Calculated properties

Q: What does PBEsol ΔSCF on r2SCAN geometries give for a P substitutional on Ga in monoclinic gallium oxide (charge +2, on the Ga site with 4 O at 1.84 to 1.87 Å, atom: O with 1 P at 1.55 Å and 1 Ga at 2.14 Å, 1.6 Å from the defect) (remark: such values missed their lab check)?
A: The ΔEB(O 1s) relative to the same site in the perfect lattice is 1.60 eV and the ΔEB(O 1s) relative to the perfect-crystal O site average is 1.71 eV.

Q: What does HISS give for an interstitial O2 molecule in a-InZnO with In:Zn = 1:5 (at a site beside a void where it rests at charge -1 as a superoxide ion, with O bonded to Zn at 2.11 Å, Zn at 2.12 Å, and O bonded to Zn at 2.22 Å) (remark: a learned potential made the glass; not checked against measurements, and a related check on crystals missed; one site in one model)?
A: The (1−/2−) CTL below the CBM is 0.64 eV.